Compound	Case	Method	Remark	Work-function-corrected S 2p3/2 binding-energy shift (φ of the adsorbate-free surface added) relative to S coordinated by O and 2 Cl in the free SOCl2 molecule [eV]
Ir(111), with a quarter layer of O in fcc hollows (2×2)	S atom (in OS; bonded to O, and to O and Ir of the surface) of reacted SOCl2 (split into ClOS (on Ir and O) and Cl (on Ir)), coverage 0.98 per nm²	RPBE ΔSCF on r2SCAN+rVV10 geometries	not checked against measurements; other products may be lower	-3.36